Calculated properties

silicon-rich hydrogenated amorphous silicon nitride (SiN:H) with 13% H (modelled as Si52N56H16), reaction Si-Si + HCl → Si-Cl + H-Si of one molecule with one Si-Si bond, at one 2.41 Å bond picked as typical, with the attacked Si bonded to 1 H, 2 N and 1 Si, and the leaving Si to 3 N and 1 Si at angles of 107°, 110° and 111° to the bond by r²SCAN on r²SCAN+rVV10 geometries (remark: the same calculation in r2SCAN+rVV10 missed its lab check on reaction energies; the glass is a bond-switching model) → reaction energy (from the free gas and the empty glass, negative if favourable) 0.58 eV
Zr diffusion along the Σ3(112)[1-10] symmetric tilt GB in bcc Mo by r2SCAN meta-GGA (remark: this method missed its lab check) → energy of the substitutional Zr above the most stable state of Zr there 0.00 eV, energy of the pair of substitutional Zr and a vacancy on Mo sites above the most stable state of Zr there 2.24 eV
acidic Si–O hydrolysis (cluster: SiF3-OSi(OH)3, model for: SiO2, etchant: aq. H3O⁺), 4 additional explicit H₂O, etchant at 1 mol L⁻¹, associative reaction path by PBE0-D3(BJ)/SMD//B3LYP-D4 (remark: this method missed its lab check; probably too high, as the hydronium must stay beside the bond) → Gibbs energy of the fourth transition state relative to the separated reactants (Si-O breaks, 25 °C) 49.4 kJ/mol, Gibbs energy of the product complex relative to the separated reactants (25 °C) 33.3 kJ/mol
tetragonal (P42/nmc) phase of ZrO2 doped with Er on 6.25% of cation sites, with 1.56% of the O sites vacant for charge compensation, 0% biaxial strain relative to the polar phase's (111) plane, lowest-energy orientation for this phase, one Zr30Er2O63 SQS cell by GGA-PBEsol (remark: the same calculation in r2SCAN+rVV10 missed its lab check) → energy relative to the polar Pca21 film 0.8 meV per formula unit
low quartz (silicon dioxide), Zr-As pair (Zr_Si–As_Si), charge 0, spin 1/2, about C1 symmetry, nucleus: O with 2 Si at 1.62 to 1.63 Å, 4.22 Å from the atom with the most spin by HSE06 hybrid DFT (remark: this charge is never the stable one) → principal ¹⁷O hyperfine value (smallest in size) -1.06 MHz, principal ¹⁷O hyperfine value (middle in size) -1.10 MHz, principal ¹⁷O hyperfine value (largest in size) -9.17 MHz, core-polarization part of the isotropic ¹⁷O hyperfine coupling 2.08 MHz
a-InZnO (In:Zn = 2:1), O atom (bonded to 3 In; 2.83 Å from the defect) at an O vacancy holding two H (charge +2; as one H on metal and a hydroxyl; the missing O was bonded to 3 In and 1 Zn; nearest metals In at 2.1 Å, In at 2.1 Å, In at 2.6 Å, Zn at 2.9 Å and In at 3.2 Å) by r2SCAN meta-GGA (remark: such values missed their lab check; a learned potential made the glass) → quadrupole coupling C_Q of ¹⁷O 5.27 MHz, field-gradient asymmetry η 0.71
perovskite cell of 8 SrTiO3 units with co-substitution of 1 Sr by Ca and 1 Ti by Hf, single stress-free SQS cell, P1, axes a_pc ≤ b_pc ≤ c_pc by DFT-LDA (remark: the same calculation in r2SCAN+rVV10 missed its lab check; the perovskite cell's tilts and polarity may come from its cation order; the cell is polar, so this may be a frozen ferroelectric's response; omits the quantum motion that keeps real SrTiO3 non-polar) → soft-mode frequency along a 76 cm-1, soft-mode frequency along b 150 cm-1, soft-mode frequency along c 35 cm-1, soft-mode share of the ionic permittivity along a 0.21, soft-mode share of the ionic permittivity along b 0.14, soft-mode share of the ionic permittivity along c 0.89
InAlP2 (space group P-4m2, tetragonal), Mn substitutional on In by r2SCAN meta-GGA → unpaired electrons (charge +1) 3, unpaired electrons (charge 0) 4, unpaired electrons (charge -1) 5, local moment on the Mn atom (charge +1, in its PAW sphere) 3.61 μB, local moment on the Mn atom (charge 0, in its PAW sphere) 3.87 μB, local moment on the Mn atom (charge -1, in its PAW sphere) 4.21 μB
a-InGaO (In:Ga = 3:1), O atom (neighbours In at 2.08 Å (which has 5 O), In at 2.12 Å (5 O), In at 2.12 Å (5 O); 2.68 Å from the defect) at an O vacancy (charge +2; the missing O was bonded to 3 In; nearest metals In at 2.4 Å, In at 2.6 Å, In at 2.8 Å, In at 2.8 Å and Ga at 2.9 Å), broadening width 1 eV, energies corrected to reproduce the experimental peak in ZnO by r²SCAN with half a core hole (remark: not checked against measurements; a learned potential made the glass) → peak cross-section of the O K-edge absorption (1st of 3 peaks) 1.10 Mb, peak cross-section of the O K-edge absorption (2nd of 3 peaks) 0.81 Mb, peak cross-section of the O K-edge absorption (3rd of 3 peaks) 0.74 Mb
CoH(PF3)4* → Co(PF3)4* + H* on Co/Si-terminated CoSi(100) with 2.6 preadsorbed PF3 per nm², periodic surface cell of 1.56 square nanometres by harmonic transition-state theory on r²SCAN+rVV10//rev-vdW-DF2 (remark: the same calculation in rev-vdW-DF2 missed its lab check on clean surfaces' barriers; the slab's lower magnetic state isn't used; may be too fast, as any rise to the separated fragments isn't counted) → log10 of the reaction probability per collision from the gas (300 °C, if the layer doesn't block it) -1.8
zinc-blende gallium(III) phosphide, Os substitutional on Ga, charge 0, spin 1/2, about C3v symmetry, nucleus: Ga with 4 P at 2.36 to 2.37 Å, 3.93 Å from the atom with the most spin, mean of 3 alike by HSE06 hybrid DFT → net spin on the atom (in its Voronoi cell) 0.036 electrons, net s spin on the atom (in its PAW sphere) 0.013 electrons, net p spin on the atom (in its PAW sphere) 0.020 electrons, net d spin on the atom (in its PAW sphere) 0.004 electrons
surface-hydroxylated m-HfO2(-111) (2.3 OH_t and 2.3 OH_br per nm²), surface Hf atom (bonded to 6 O, and to I of the adsorbate; 1.6 Å below the adsorbate-free surface's top heavy atom; one of 3 alike) beside intact adsorbed TiI4, adsorbate coverage of 0.76 per nm² by r²SCAN ΔSCF on r²SCAN+rVV10 geometries (remark: its lab check passed, but had no case like this; a bond of the surface opens; less sure for a transition metal in a compound) → core-level Hf 4f7/2 binding-energy shift (relative to the substrate's own line) 0.15 eV, initial-state part of the Hf 4f7/2 shift (relative to the substrate's own line) 0.15 eV, final-state (screening) part of the Hf 4f7/2 shift (relative to the substrate's own line) 0.00 eV
4H-carborundum (space group P63mc, hexagonal), P-B pair (P_C–B_C), 4H polytype, charge +1, spin 1/2, on the quasi-cubic site of C and the quasi-cubic site of C, about C1 symmetry, nucleus: Si with 2 C at 1.84 to 1.85 Å, 1 B at 1.93 Å and 1 P at 2.17 Å, 1.93 Å from the atom with the most spin by HSE06 hybrid DFT (remark: the isotropic part lacks core polarization) → principal ²⁹Si hyperfine value (smallest in size) -12.2 MHz, principal ²⁹Si hyperfine value (middle in size) -14.4 MHz, principal ²⁹Si hyperfine value (largest in size) -40.6 MHz
a free-standing (011) film of 8 cation layers cut from monoclinic (P21/c) Hf0.5Zr0.5O2, Hf and Zr in alternate planes, with 1 NH3 taken up on each face per 38 Å² cell by r²SCAN+rVV10 (remark: not checked against measurements; sensitive to the arrangement of H) → mean cation Bader charge in cation layer 1 (counted from the face with the higher vacuum level) 2.63 e, mean cation Bader charge in cation layer 2 (counted from the face with the higher vacuum level) 2.65 e, mean cation Bader charge in cation layer 3 (counted from the face with the higher vacuum level) 2.66 e, mean cation Bader charge in cation layer 4 (counted from the face with the higher vacuum level) 2.66 e, mean cation Bader charge in cation layer 5 (counted from the face with the higher vacuum level) 2.66 e, mean cation Bader charge in cation layer 6 (counted from the face with the higher vacuum level) 2.66 e
surface-hydroxylated anatase TiO2(001) (4.7 OH_t/nm²), C atom (bonded to H and 2 C; one of 5 alike) of intact adsorbed aniline, adsorbate coverage of 0.78 per nm² by r²SCAN ΔSCF on r²SCAN+rVV10 geometries (remark: not checked against measurements; the real surface's full reconstruction is left out) → core-level C 1s binding-energy shift (relative to C bonded to H and 2 C in gaseous aniline, a mean over 5 such atoms) 0.00 eV, initial-state part of the C 1s shift (relative to C bonded to H and 2 C in gaseous aniline, a mean over 5 such atoms) 1.19 eV, final-state (screening) part of the C 1s shift (relative to C bonded to H and 2 C in gaseous aniline, a mean over 5 such atoms) -1.19 eV
adsorbate-free Ni(111) surface, ordered monolayer of the amine C8H19N (R-NH2 → RNH2*, R = octyl), 5.5 molecules/nm², 2 per cell by rev-vdW-DF2 (remark: this kind of calculation missed its lab check; such changes were mostly too negative; not every molecule is bonded to the surface) → change in work function on coating -2.20 eV
amorphous In-Ga oxide (In:Ga = 1:5), In atom (bonded to 5 O; to 6 O without the defect; 2.28 Å from the defect) at an O vacancy (charge +2; the missing O was bonded to 1 In and 2 Ga; nearest metals In at 2.3 Å, Ga at 2.5 Å, Ga at 2.9 Å, Ga at 3.1 Å and Ga at 3.3 Å) by r2SCAN meta-GGA (remark: such values missed their lab check, which had only other elements; a learned potential made the glass; includes a lasting rearrangement of the glass) → quadrupole coupling C_Q of ¹¹⁵In -193 MHz, field-gradient asymmetry η 0.46
gaseous RuClBr2, name: dibromochlororuthenium by G0W0@ωB97X-D3(BJ)//ωB97X-D3(BJ) (remark: not checked against measurements) → binding energy of occupied level 7 (counted from the highest, with levels of like energy grouped) 11.1 eV, binding energy of occupied level 8 (counted from the highest, with levels of like energy grouped) 11.6 eV, binding energy of occupied level 9 (counted from the highest, with levels of like energy grouped) 12.0 eV, binding energy of occupied level 10 (counted from the highest, with levels of like energy grouped) 12.1 eV, binding energy of occupied level 11 (counted from the highest, with levels of like energy grouped) 12.2 eV, binding energy of occupied level 12 (counted from the highest, with levels of like energy grouped) 12.3 eV
metathesis reaction Mo(CH2CHCH2)4 + SiH2Cl2 → Mo(CH2CHCH2)3Cl + SiH2ClCH2CHCH2 in the gas phase by transition-state theory with Eckart tunneling on ωB97M-V//ωB97X-D3(BJ) (remark: not checked against measurements; part of the path wasn't followed, so the barrier may be higher) → log10 of the rate constant in cm³ molecule⁻¹ s⁻¹ (100 °C, high-pressure limit) -30.6, log10 of the rate constant in cm³ molecule⁻¹ s⁻¹ (200 °C, high-pressure limit) -27.2, log10 of the rate constant in cm³ molecule⁻¹ s⁻¹ (300 °C, high-pressure limit) -25.0, log10 of the rate constant in cm³ molecule⁻¹ s⁻¹ (400 °C, high-pressure limit) -23.4
EtOH adsorbed on bare tetragonal SrTiO3(001), SrO-ended, coverage 0.83 per nm², reacted: split into C2H5O (on Sr) and H (on O), 1 O-H bond opened by r²SCAN+rVV10 (remark: the real surface's reconstruction is left out) → net Bader charge on the adsorbate's original atoms -0.22 e, vacuum level shift on adsorption 0.50 eV
diamond-cubic Ge (space group Fd-3m), Sn on Ge's site next to interstitial H, at the measured lattice, charge -1, C3v symmetry, local vibrational mode: the highest of 2, mainly a stretch of Ge-H by r2SCAN meta-GGA (remark: the cell may be too small; the neighbours' giving way would lower it by roughly 3%) → anharmonic fundamental wavenumber (along this mode alone) 1330 cm-1, anharmonic first-overtone wavenumber 2576 cm-1, anharmonic fundamental wavenumber (with D in place of H) 963 cm-1, anharmonic H/D wavenumber ratio 1.382, anharmonic change of the wavenumber (from the harmonic one) -6.6 %
InGaZnO4 (indium gallium zinc oxide), primary knock-on oxygen atom, Ga/Zn-ordered layered cell with b shortest and c longest, coordinated by 2 Ga and 2 Zn, 182-atom cell at 0 K, launched roughly opposite one of its bonds (≈3° off), 62° off the closest bond direction, 102° to c, missing the O atom 4.2 Å downrange by 1.0 Å by r²SCAN molecular dynamics (remark: not checked against measurements) → energy stored in the relaxed damage (after a recoil of 15.7 eV) 5.98 eV, energy stored in the relaxed damage (after a recoil of 17.2 eV) 5.98 eV
a single Mg adatom at a close-packed step of Rh(100) by transition-state theory on RPBE with PBEsol's prefactor (remark: the same calculation in r2SCAN+rVV10 missed its lab check on barriers) → rate per path of hopping along the step's foot (25 °C) 1.2e+07 s⁻¹, rate per path of hopping along the step's foot (100 °C) 1.6e+08 s⁻¹, rate per path of hopping along the step's foot (250 °C) 3.1e+09 s⁻¹, rate per path of hopping along the step's foot (400 °C) 1.6e+10 s⁻¹
Sb2Te3 (antimony tritelluride) (space group R-3m, rhombohedral), tetradymite structure, shear on the (0001) plane in the [2-1-10] direction, all other stress components relaxed by r²SCAN+rVV10 → strain normal to the plane (at 1.4% shear strain) 0.0 %, strain normal to the plane (at 2.4% shear strain) 0.2 %, strain normal to the plane (at 3% shear strain) 0.4 %, strain normal to the plane (at 3.5% shear strain) 0.5 %, strain normal to the plane (at 4.4% shear strain) 0.7 %, strain normal to the plane (at 5.2% shear strain) 1.2 %